First-principles data

SrAl intermetallic (Pmmn, no. 59) / DFT (r2SCAN) / volume: 30.3 Å³ per atom
C$_{12}$H$_{11}$F$_{3}$N$_{6}$ (P$\bar{1}$, no. 2) / r2SCAN+rVV10 / volume: 10.3 Å³ per atom
YNi4P2 (R-3m) / DFT (r2SCAN) / volume: 13.2 Å³ per atom
Rh$_{4}$Ir$_{2}$Pt$_{3}$ intermetallic (C2/m, no. 12) / DFT (r2SCAN) / volume: 14.3 Å³ per atom
lanthanum copper silicide (La$_{2}$CuSi) (Amm2, no. 38) / DFT (r2SCAN) / volume: 25.8 Å³ per atom
LaRu2GeAs (I4mm) / DFT (r2SCAN) / volume: 18.7 Å³ per atom
Hf$_{4}$BTe$_{5}$ (C2/m, no. 12) / r2SCAN+rVV10 / volume: 24.8 Å³ per atom
ZrNiRhCu intermetallic (Pmmm, no. 47) / DFT (r2SCAN) / volume: 14.0 Å³ per atom